Computed values

compound & space group & method & result & measured \\
\hline
BiO$_{14}$Ru$_4$Y$_3$ & No. 166 & DFT (r2SCAN) & mean phonon frequency 342 cm-1; Debye temperature of the mean phonon frequency 656 K; widest phonon gap 0 cm-1; zero point energy 63.6 meV/atom; isochoric specific heat at 298 K 0.388 J/(g K) & - \\
Ba2GdNbO6 & I4/m & DFT (r2SCAN) & mean phonon frequency (Ba) 92 cm-1; mean phonon frequency (Gd) 146 cm-1; mean phonon frequency (Nb) 248 cm-1; mean phonon frequency (O) 351 cm-1 & - \\
Ba$_2$CuO$_6$Os & No. 139 & DFT (r2SCAN) & mean phonon frequency 268 cm-1; Debye temperature of the mean phonon frequency 514 K; widest phonon gap 19 cm-1; zero point energy 49.8 meV/atom; isochoric specific heat at 298 K 0.338 J/(g K) & - \\
BaMnSe$_3$Sr & No. 62 & r2SCAN+rVV10 & mean phonon frequency (Ba) 92 cm-1; mean phonon frequency (Sr) 103 cm-1; mean phonon frequency (Mn) 166 cm-1; mean phonon frequency (Se) 126 cm-1 & - \\
HfFeRhAl & F-43m & DFT (r2SCAN) & mean phonon frequency 210 cm-1; Debye temperature of the mean phonon frequency 403 K; widest phonon gap 42 cm-1; zero point energy 39.1 meV/atom; isochoric specific heat at 298 K 0.250 J/(g K) & - \\
Ag$_2$Se (silver(I) selenide) & No. 62 & DFT (r2SCAN) & mean phonon frequency 90 cm-1; Debye temperature of the mean phonon frequency 172 K; widest phonon gap 0 cm-1; zero point energy 16.7 meV/atom; isochoric specific heat at 298 K 0.249 J/(g K) & Ag2Se (P212121): Debye temperature = 141 K (298 K) \\
Sr(BH$_4$)$_2$ (strontium borohydride) & No. 60 & DFT (r2SCAN) & mean phonon frequency (Sr) 100 cm-1; mean phonon frequency (B) 566 cm-1; mean phonon frequency (H) 1305 cm-1 & - \\
CaLa$_2$Te$_4$ & No. 10 & r2SCAN+rVV10 & mean phonon frequency (Ca) 153 cm-1; mean phonon frequency (La) 102 cm-1; mean phonon frequency (Te) 91 cm-1 & - \\
GaO$_8$Pt$_3$ & No. 166 & r2SCAN+rVV10 & mean phonon frequency (Pt) 196 cm-1; mean phonon frequency (Ga) 189 cm-1; mean phonon frequency (O) 497 cm-1 & - \\
Br$_5$KSn$_2$ & No. 140 & r2SCAN+rVV10 & mean phonon frequency (K) 86 cm-1; mean phonon frequency (Sn) 77 cm-1; mean phonon frequency (Br) 88 cm-1 & - \\
BaMn$_2$O$_{14}$P$_4$ & No. 2 & r2SCAN+U & mean phonon frequency (Ba) 87 cm-1; mean phonon frequency (Mn) 281 cm-1; mean phonon frequency (P) 637 cm-1; mean phonon frequency (O) 519 cm-1 & - \\
F$_5$OSn$_2$ & No. 12 & DFT (r2SCAN) & mean phonon frequency (Sn) 183 cm-1; mean phonon frequency (O) 482 cm-1; mean phonon frequency (F) 281 cm-1 & - \\
NaBC$_6$H$_3$F$_5$ & No. 4 & r2SCAN+rVV10 & mean phonon frequency (Na) 163 cm-1; mean phonon frequency (B) 670 cm-1; mean phonon frequency (C) 906 cm-1; mean phonon frequency (H) 1361 cm-1; mean phonon frequency (F) 361 cm-1 & - \\
Hf3GeN2 & P63/mmc & DFT (r2SCAN) & mean phonon frequency (Hf) 138 cm-1; mean phonon frequency (Ge) 146 cm-1; mean phonon frequency (N) 501 cm-1 & - \\
α-germanium monoselenide & No. 62 & r2SCAN+rVV10 & mean phonon frequency (Ge) 132 cm-1; mean phonon frequency (Se) 136 cm-1 & - \\
Na3VOS3 & Cmc21 & DFT (r2SCAN) & mean phonon frequency (Na) 153 cm-1; mean phonon frequency (V) 340 cm-1; mean phonon frequency (O) 440 cm-1; mean phonon frequency (S) 212 cm-1 & - \\